Q: What does PBEsol give for Fe9Hf2Sc (R-3m) (uniaxially strained by -4.5% along [0001])?
A: The electron spin polarization in an energy window around EF is -9.48 %, the max. atomic spin moment ms is 1.775 μB and the uniaxial tensile stress (negative in compression) is -10.71 GPa.

Task: estimate the PBEsol result for AlCuRbF6 (P312).
Answer: electron spin polarization in an energy window around EF -100 % and max. atomic spin moment ms 0.740 μB

Q: What does PBEsol give for Ni2CoFe2Mn (Pmmm) (at the lattice parameters of MnFe2PtNi2)?
A: The electron spin polarization in an energy window around EF is -48.31 % and the max. atomic spin moment ms is 3.289 μB.

Q: What does PBEsol give for NiK3O2 (P42/mnm)?
A: The electron spin polarization in an energy window around EF is -98.17 % and the max. atomic spin moment ms is 0.755 μB.

Q: What does PBEsol give for Co5NbTi4 (P4/mmm) (at 16 GPa)?
A: The electron spin polarization in an energy window around EF is 8.80 %.

Task: estimate the PBEsol result for AlFe2Hf (Pm-3m) (remark: doubtful).
Answer: electron spin polarization in an energy window around EF -16.31 %

Q: What does MS-PBEl give for TiKCs2F6 (Fm-3m) ((111) biaxial strain, ε = -0.75%)?
A: The electron spin polarization in an energy window around EF is 100 % and the max. atomic spin moment ms is 0.920 μB.

Q: What does r2SCAN give for Al5Cu4Mn (P4/mmm) ((100) biaxial strain, ε = -0.75%)?
A: The electron spin polarization in an energy window around EF is -12.71 % and the max. atomic spin moment ms is 2.560 μB.

Task: estimate the r2SCAN result for Ti3Ru4Ni2Al3 (P-3m1).
Answer: electron spin polarization in an energy window around EF 18.78 % and max. atomic spin moment ms 0.412 μB

Q: What does PBEsol give for Sn4Hg4EuSr (P4mm)?
A: The electron spin polarization in an energy window around EF is 27.70 % and the max. atomic spin moment ms is 6.652 μB.

Q: What does rev-vdW-DF2 give for Sn3MoTe8 (P3m1)?
A: The electron spin polarization in an energy window around EF is 9.79 %.

Task: estimate the r2SCAN+D3(BJ) result for Mo2NbSe4Te2 (P-6m2).
Answer: electron spin polarization in an energy window around EF 5.50 % and max. atomic spin moment ms 0.382 μB

Task: estimate the TM result for Tl5Ti4Sc (P4/mmm).
Answer: electron spin polarization in an energy window around EF 7.16 % and max. atomic spin moment ms 0.395 μB

Task: estimate the r2SCAN result for NiCoFe6 (P-6m2) (remark: doubtful).
Answer: electron spin polarization in an energy window around EF -75.04 %

Q: What does PBEsol give for CeOF (P4/nmm)?
A: The electron spin polarization in an energy window around EF is 92.40 % and the max. atomic spin moment ms is 0.790 μB.

Task: estimate the WC result for ReKF6 (Fm-3m).
Answer: electron spin polarization in an energy window around EF 100 % and max. atomic spin moment ms 1.367 μB